DFT results

Compound & System & Method & Remark & Result \\
\hline
β-Si$_3$N$_4$ & defect pair of germanium on the silicon site and magnesium on the silicon site, charge -1, spin 1/2, about Cs symmetry, nucleus: Mg with 4 N at 1.92 to 2.00 Å, part of the defect, 2.0 Å from the atom with the most spin & HSE & - & quadrupole coupling eQVzz/h of ²⁵Mg 10.1 MHz; field-gradient asymmetry η 0.62; net spin on the atom (in its Voronoi cell) -0.001 electrons; net s spin on the atom (in its PAW sphere) -0.001 electrons; net p spin on the atom (in its PAW sphere) -0.002 electrons \\
oxygen-vacancy–hydrogen complex near the interface of an amorphous La$_2$O$_3$ film on amorphous SiO$_2$ & 1.8 Å into the amorphous La2O3 from interface 1 & HSE & one site in one model; not checked against measurements & binding energy (positive if bound) relative to a free H atom (charge 0 before and after) 3.52 eV \\